DFT results

[DFT (r2SCAN)] spinel Ge3N4, (110)-oriented surface, outermost layer a half layer of N, subsurface a half layer of Ge, a half layer of N and Ge2N2: E − E_VBM of occupied surface states = 1.03 eV, unoccupied surface-state position below the conduction band edge = 0.96 eV, isotropic surface stress f (tensile positive) = -0.5 N/m
[DFT (r2SCAN)] barium copper tungsten oxide (Ba2CuWO6) [I4/mmm], (101)-oriented surface, outermost layer a half layer of Cu, subsurface BaO2: E − E_VBM of occupied surface states = 0.13 eV, unoccupied surface-state position below the conduction band edge = 0.72 eV, isotropic surface stress f (tensile positive) = -0.5 N/m
[r²SCAN+U] α-VO4Te, (010)-oriented surface, outermost layer O, subsurface V, Te and O: E − E_VBM of occupied surface states = 0.89 eV, isotropic surface stress f (tensile positive) = -0.5 N/m
[r²SCAN+U] Mg3VO4 [Cmmm], (241) surface, ending in Mg3VO4 over Mg3VO4: E − E_VBM of occupied surface states = 0.38 eV, unoccupied surface-state position below the conduction band edge = 1.45 eV, isotropic surface stress f (tensile positive) = 0.8 N/m